We ran r2SCAN on HSE06 geometries on C on Al's site next to a vacancy of Al in alpha-Al2O3 [R-3c] (charge +2, spin 2, about C1 symmetry, nucleus: Al with 6 O at 1.89 to 1.94 Å, part of the defect, 3.69 Å from the atom with the most spin) (remark: the ground state is unsure) and found that its quadrupole coupling eQVzz/h of ²⁷Al is 3.24 MHz and its net spin on the atom (in its Voronoi cell) is 0.000 electrons.
When a hydrogen–vacancy defect pair (H_i–Vac_Al) in wurtzite aluminum nitride (charge -1, spin 1/2, about Cs symmetry, nucleus: Al with 4 N at 1.89 to 1.91 Å, 2.8 Å from the atom with the most spin) is calculated with DD-PBE0 on HSE06 geometries, the quadrupole coupling eQVzz/h of ²⁷Al is 2.36 MHz and the net spin on the atom (in its Voronoi cell) is -0.002 electrons.